a free-standing (010) film of 6 cation layers cut from non-polar orthorhombic (Pbcn) Hf0.5Zr0.5O2, indexed on a 4.9 × 5.7 × 5.2 Å cell, Hf and Zr in alternate planes, bare / PBEsol on r2SCAN+rVV10 geometries (remark: not checked against measurements; it may have no barrier to the lower form; only metastable) / E_surf (mean of both faces): 1.32 J/m² / ΔE vs. bulk monoclinic (P21/c): 501.1 meV per cation / magnitude of the vacuum-level step across the film: 0.30 eV